First-principles data

With r2SCAN, we obtain for 2H-BaCoO3 [P63/mmc] a B0 of 101 GPa.
Calculations on NaNiPt2O6 [C2/m, no. 12] with r2SCAN yield a B0 of 65 GPa.
Calculations on AlS (aluminium monosulfide) [R3m, no. 160] with r2SCAN+D4 yield a B0 of 33 GPa.
With PBEsol, we obtain for LaGa2 [P6/mmm, no. 191] a B0 of 75 GPa.
With r2SCAN, we obtain for Ta5Ga2C3 [R-3m] a B0 of 230 GPa.
With r2SCAN, we obtain for Pt3BiSbSe2 [C2/m, no. 12] a B0 of 79 GPa.
With r2SCAN+rVV10, we obtain for AgMgCdInTe4 [I-4, no. 82] a B0 of 42 GPa.
With r2SCAN, we obtain for Ga3O3(AsO4) [R3m, no. 160] a B0 of 160 GPa.